| Crystal | System | Functional | Remark | Shift of the transition-state energy by the inhibitor (inhibited less uninhibited surface, each at its best site) [eV] |
|---|---|---|---|---|
| amorphous Al₂O₃ with 7.2×10¹⁴ OH/cm² | reaction MoF6 → MoF5* + F* at a full inhibitor layer of butylphosphonic acid (bound by BuPO3H2 + OH* → PC4H10O3* + H2O; 5.4 per nm²), lateral cell area: 1.11 nm² | HSE06-D3(BJ)//r2SCAN+rVV10 | not checked against measurements; from a constrained structure, not a true saddle; one patch of a glass that a learned potential made; the reference layer relaxed to a lower form; the slab has a lower form | 6.50 |